DFT results

DFT-PBEsol gives orthorhombic AgScZr₂ [Pmm2, no. 25] a lowest zone-center optical phonon frequency (negative if imaginary) of 97.78 cm⁻¹, a phonon-limited basal-plane resistivity at 300 K of 52.98 micro-ohm cm, a 300 K lattice-scattering resistivity along c of 66.77 micro-ohm cm, a total EPC strength λ of 0.680 and an electron mean free path at 300 K of 2.755 nm.
hybrid DFT (HSE06) gives hexagonal SrPt₂Cu₃ [P6/mmm, no. 191] a lowest zone-center optical phonon frequency (negative if imaginary) of 70.73 cm⁻¹.
DFT (r2SCAN) predicts that tetragonal dimanganese boride (Mn₂B) [I4/mcm, no. 140] has a lowest zone-center optical phonon frequency (negative if imaginary) of 229.9 cm⁻¹.
DFT-PBEsol gives MgCuPdZn [F-43m] a lowest zone-center optical phonon frequency (negative if imaginary) of 117.8 cm⁻¹.
MACE-MPA-0 (machine-learned potential) gives monoclinic ZrTi₃Si₄ [Cm, no. 8] (uniaxial strain ε = -2% along [100]) a lowest zone-center optical phonon frequency (negative if imaginary) of 116.9 cm⁻¹.
PET-OMat-S (machine-learned potential) gives GdCuO2 [P63/mmc] (at 4.5 GPa) a lowest zone-center optical phonon frequency (negative if imaginary) of 40.92 cm⁻¹.
EAM (force field) predicts that rhombohedral Ag₅Pb [R32, no. 155] has a lowest zone-center optical phonon frequency (negative if imaginary) of 45.28 cm⁻¹.
DFT-PBEsol gives rhombohedral barium hexafluorostannate (BaSnF₆) [R3̄m, no. 166] (uniaxial strain ε = -2% along [112̄0]) a lowest zone-center optical phonon frequency (negative if imaginary) of -46.93 cm⁻¹, a direction-averaged optical dielectric constant of 2.439 and a directionally averaged long-wavelength refractive index of 1.562.
Stillinger-Weber (force field) gives rhombohedral Cd₃Zn₄Te₇ [R3m, no. 160] a lowest zone-center optical phonon frequency (negative if imaginary) of 20.91 cm⁻¹.
DFT (r2SCAN) gives L10 VIr (biaxially strained by +1% in the (100) plane) a lowest zone-center optical phonon frequency (negative if imaginary) of 167.8 cm⁻¹.
DFT (r2SCAN) gives Pb4SSeTe2 [R-3m] a lowest zone-center optical phonon frequency (negative if imaginary) of 12.20 cm⁻¹.
r2SCAN+D3(BJ) gives monoclinic HfZrS₄ [P2/m, no. 10] (uniaxial strain ε = -1% along [010]) a lowest zone-center optical phonon frequency (negative if imaginary) of 21.41 cm⁻¹.
hybrid DFT (HSE06) gives rhombohedral CaNiCu₂ [R3m, no. 160] a lowest zone-center optical phonon frequency (negative if imaginary) of 85.92 cm⁻¹.
MACE-MPA-0 (machine-learned potential) gives cubic MgPdCuSi [F4̄3m, no. 216] a lowest zone-center optical phonon frequency (negative if imaginary) of 82.39 cm⁻¹.
GAM predicts that antiperovskite Ca3SnO [Pm-3m] (-4.5% uniaxial strain along [111]) has a lowest zone-center optical phonon frequency (negative if imaginary) of 122.5 cm⁻¹.
DFT-PBEsol predicts that cubic HfV₃C₄ [Pm3̄m, no. 221] has a lowest zone-center optical phonon frequency (negative if imaginary) of 176.6 cm⁻¹.
CHGNet 0.3.0+D3(BJ) (machine-learned potential) predicts that triclinic AuO₂F₆ [P1̄, no. 2] (2 GPa) has a lowest zone-center optical phonon frequency (negative if imaginary) of 68.26 cm⁻¹.
DFT (r2SCAN) gives tetragonal AgHg₂InS₄ [I4̄2m, no. 121] (uniaxial strain ε = +3% along [001]) a lowest zone-center optical phonon frequency (negative if imaginary) of 25.59 cm⁻¹.
PET-OMat-S (machine-learned potential) predicts that trigonal TiRu₂MoN₄ [P3m1, no. 156] has a lowest zone-center optical phonon frequency (negative if imaginary) of -116.2 cm⁻¹.
hybrid DFT (HSE06) gives monoclinic scandium niobate (ScNbO₄) [C2/m, no. 12] (+2.4% biaxial (001) strain at constant perpendicular cell length) a lowest zone-center optical phonon frequency (negative if imaginary) of -33.11 cm⁻¹.
DFT (r2SCAN) predicts that hexagonal In₃AsSb₂ [P6₃mc, no. 186] (remark: metallic, and in good metals electrons carry most of the heat; the lattice part leaves out scattering by electrons, so may be too high) has a lowest zone-center optical phonon frequency (negative if imaginary) of 23.86 cm⁻¹, an orientation-averaged phonon thermal conductivity at 300 K of 9.857 W/mK, a κL (⊥ c, 300 K) of 10.51 W/mK, a c-axis κ_lat at 300 K of 8.560 W/mK and an average κL at 300 K (isotopically pure) of 9.891 W/mK.
r2SCAN+D3(BJ) predicts that rhombohedral MgAcSiBr [R3̄m, no. 166] (with the lattice vectors of MgAcGeBr) has a lowest zone-center optical phonon frequency (negative if imaginary) of 37.62 cm⁻¹.
PET-OMat-S (machine-learned potential) predicts that FeVF6 [Fm-3m] (on the lattice of FeNbF6) has a lowest zone-center optical phonon frequency (negative if imaginary) of 100.4 cm⁻¹.
PET-MAD-S 1.6+D3(BJ) (machine-learned potential) predicts that orthorhombic BTeF [Amm2, no. 38] has a lowest zone-center optical phonon frequency (negative if imaginary) of 53.53 cm⁻¹.